DFT results

We ran SOGGA on PdNiSn (P4/nmm) and found that its average DOS within approximately ±0.2 eV of the Fermi level is 0.258 states/eV per atom.
We ran AM05 on AlB2-type HfB2 (+3% uniaxial deformation along [0001], cell otherwise fixed) and found that its average DOS within approximately ±0.2 eV of the Fermi level is 0.102 states/eV per atom, its total energy per atom referenced to zero strain is 12.99 meV/atom and its stress along the uniaxial loading direction (positive for tension) is 13.95 GPa.
We ran HSE12s on intermetallic Ti2CoAl4 (Cm, No. 8) and found that its average DOS within approximately ±0.2 eV of the Fermi level is 0.374 states/eV per atom.
When intermetallic VAu3 (Pm-3m, No. 221) (lattice parameters set to VPt3 values) is calculated with r2SCAN+rVV10, the average DOS within approximately ±0.2 eV of the Fermi level is 0.659 states/eV per atom, the average Fermi velocity is 3.296 10⁵ m/s, the spin polarisation near the Fermi level is 31.88 % and the maximum site-projected spin moment is 2.636 Bohr magnetons.
We ran OFR2 on CdSe (Fm-3m) and found that its average DOS within approximately ±0.2 eV of the Fermi level is 0.269 states/eV per atom and its average Fermi velocity is 3.587 10⁵ m/s.
We ran vdW-DF-C09 on Ti2InGe (titanium indium germanide) (P4/mmm, No. 123) and found that its average DOS within approximately ±0.2 eV of the Fermi level is 0.504 states/eV per atom and its average Fermi velocity is 3.931 10⁵ m/s.
When TiSi (Cmmm) is calculated with LDA, the average DOS within approximately ±0.2 eV of the Fermi level is 0.522 states/eV per atom and the average Fermi velocity is 4.474 10⁵ m/s.
When intermetallic TaPd (P4/nmm, No. 129) (biaxial ε∥ = +3%, (001) plane) is calculated with HSE06, the average DOS within approximately ±0.2 eV of the Fermi level is 0.344 states/eV per atom and the average Fermi velocity is 6.870 10⁵ m/s.